thermal ALD of Ru on Ru(0001) from RuCl4, then O2, then H2, doses: 10 Pa for 2 s then 100 Pa for 10 s then 100 Pa for 10 s, with 5 s purges
functional: a mean-field microkinetic model on RPBE//rev-vdW-DF2 (worse than guessing on published processes)
remark: this model missed its lab check; no growth of Ru, with solid RuO2 favoured; that may be false, as this functional puts deposition too far uphill
net Ru GPC at 100 °C: 0.00 atoms/nm²

Ru3(CO)12 → SiH4 → H2 thermal ALD cycle for RuSi on the Ru/Si-terminated RuSi(110) substrate (CsCl structure type), doses: 10 Pa for 2 s then 100 Pa for 10 s then 100 Pa for 10 s, with 5 s purges
functional: a mean-field microkinetic model on r2SCAN+rVV10//rev-vdW-DF2 (worse than guessing on published processes)
remark: this model missed its lab check; growth from the precursor alone may be false; the model has no sink for the precursor's carbon, so any that stays limits growth; unlimited, CVD-like growth from an endless supply of gas, off the film's composition
net Ru GPC at 300 °C: 17000 atoms/nm²
net Si GPC at 300 °C: 25000 atoms/nm²